First-principles data

DFT-LDA run on 3-layer H-MoTe2 with AbA CaC AbA stacking, stacking order: bottom → top, anions: uppercase (remark: not checked against measurements) finished: ΔV (electrostatic potential averaged over atomic sites, layer 2 − layer 1, counted from the bottom) = 75.1 mV, ΔV (electrostatic potential averaged over atomic sites, layer 3 − layer 2, counted from the bottom) = -75.1 mV
optB88-vdW//rev-vdW-DF2 run on an adlayer of NO on Si-terminated NiSi2(111), 1.15 nm² cell (remark: not checked against measurements; the surface itself rearranges; lies above a mixture of thinner and denser layers in rev-vdW-DF2) finished: average E_ads at 3.5 adsorbates/nm², negative for exothermic adsorption = -1.88 eV, average E_ads at 5.2 adsorbates/nm², negative for exothermic adsorption = -2.10 eV